DFT results

Task: estimate the r2SCAN+rVV10 result for (cyclopentadienyl)tris(dimethylamido)hafnium adsorbed on a full inhibitor layer of 1-octanethiol (bound by OctSH → C8H17S* + ½ H2; 5.7 per nm²) on bare Ru(0001) (1.57 nm² cell).
Answer: nearest-neighbor distance from the molecule's Hf to inhibitor H 3.40 angstrom, z-position of the precursor Hf relative to the top heavy atom of the undisturbed layer 3.9 angstrom and Bader net charge of the adsorbate 0.01 e